Computed values

α-cristobalite SiO2(101) with a single-silanol density of 4.9 nm⁻², band of the Si-O stretch of OH bonded to Hf and Si (one mode per cell) at the reacting site after the step O-HfBr3* + H2S → O-HfBr2(SH)* + HBr (earlier: HfBr4 binds at O-H and loses Br as HBr), 1.6 nm² surface cell by HSE06-D3(BJ) (remark: such values missed their lab check in r2SCAN+rVV10; the product may have lower forms) => harmonic normal-mode frequency 828 cm-1